Simulation summary

Compound & Symmetry & Functional & Result \\
\hline
W3Mn & Cmmm & HSE03 & magnetic moment per atom 0.82 Bohr magnetons per atom \\
SrLaCu2Sb2 & P-3m1 & r2SCAN meta-GGA & D(E) averaged from about 0.2 eV below to about 0.2 eV above EF 0.342 states/eV per atom; Drude plasma energy ħω_p averaged over directions 2.412 eV; ħω_p,ab 2.875 eV; c-axis Drude plasma frequency 0.963 eV; direction-averaged ρλ 33.31 10⁻¹⁶ Ω m²; bulk resistivity × MFP, basal plane 23.88 10⁻¹⁶ Ω m² \\
TaPt2SSe5 & P3m1 & HSE06+D3(BJ) & calculated band gap Eg 0.00 eV \\
rhombohedral Al5P2As2Sb & R3m, no. 160 & DFT-LDA & calculated lowest direct bandgap 0.805 eV \\